DFT results

| formula | system | method | remark | result | observed |
|---|---|---|---|---|---|
| Cu (001) in contact with polar orthorhombic hafnia-type ZrO2 (110) | - | r2SCAN+rVV10 | this method failed a lab check: a work of adhesion's change between two substrates | ideal work of separation 1.51 J/m2; interfacial work of adhesion (bounded above by 2γ of the metal) 1.51 J/m2; wetting angle θ 105 deg | Cu on ZrO2: work of adhesion 0.65 J/m² (liquid metal) |
| Cd (0001) in contact with WSi2 (110) | - | r2SCAN+rVV10 | - | ideal work of separation 1.42 J/m2; interfacial work of adhesion (bounded above by 2γ of the metal) 0.92 J/m2; wetting angle θ 0 deg; vertical distance across the interface 2.59 Å | - |
| MoS2 on PdSe2 | - | r2SCAN+rVV10 with HSE06 band edges | this method failed a lab check: barrier for holes | valence band offset ΔE_v (positive if lower in MoS2) 0.230 eV | - |
| VZn3 contact on O-terminated diamond (111) | - | r2SCAN with HSE06 band edges | this method failed its lab check | n-type barrier height 3.84 eV; p-type barrier height 1.46 eV | - |
| Sc on diamond(111) | - | r2SCAN with HSE06 band edges | this method failed its lab check | n-type barrier height 3.94 eV; p-type barrier height 1.35 eV | - |
| C54-TiSi2(111)/Si(001) interface with Ga substituted for Si | 1.12×10¹⁴ per cm² | r2SCAN | the reference site may not be converged; an idealized interface; this method failed its lab check | E_seg (from bulk Si) -0.97 eV; segregation energy referenced to the C54-TiSi2 interior (negative favours the interface) -0.73 eV; difference in impurity formation energy, bulk C54-TiSi2 minus bulk Si -0.24 eV | - |
| Ta (110)/LuVO4 (110) Schottky contact | - | r2SCAN+rVV10 with HSE06 band edges | this method failed a lab check: a barrier's change between two metals on one substrate | n-type barrier height 0.55 eV; p-type barrier height 3.87 eV | - |
| hexagonal MoTe2 (0001) with a Zr3GeO8 (101) overlayer | - | r2SCAN+rVV10 with HSE06 band edges | - | valence band offset ΔE_v (positive if lower in MoTe2) -2.21 eV; conduction band offset ΔE_c (positive if lower in MoTe2) 2.30 eV | - |